HSE06 at r²SCAN's lattice predicts that B<sub>Si</sub>-H<sub>i</sub> in low quartz (silica) (charge 0, C1 symmetry, local vibrational mode: the highest of 7, mainly a stretch of O-H) has a harmonic wavenumber of 3783 cm-1.
r²SCAN+rVV10 predicts that the band of the antisymmetric deformation of CH3 bonded to C (2 modes per cell) at the reacting site after the step Si-H* + Si(nPr)Cl3 → Si-Si(nPr)Cl2* + HCl on dimerized Si(100) slab (2×1 reconstruction, one terminal H per dimer atom) (1.2 nm² surface cell) (remark: the product may have lower forms) has an intensity-weighted harmonic frequency ΣI_iω_i/ΣI_i of 1486 cm-1 and a harmonic wavenumber after deuteration (H → D) of 1081 cm-1.